{"formula": "MnCuLiTe2", "sg": "Fdd2", "xc": "r2SCAN", "energy of formation [eV per atom]": -0.55}
{"formula": "ZrO4H4", "sg": "Cmmm", "xc": "r²SCAN+D4", "energy of formation [eV per atom]": -1.75, "experimental value": "ZrO4H4 (phase not stated): formation enthalpy = -411.2 kcal/mol (298 K)"}
{"formula": "Sn2TlCa", "sg": "P4/mmm", "xc": "r2SCAN", "energy of formation [eV per atom]": -0.34}
{"formula": "Co8O17P4Cl3", "sg": "P1", "xc": "HSE06", "energy of formation [eV per atom]": -1.89}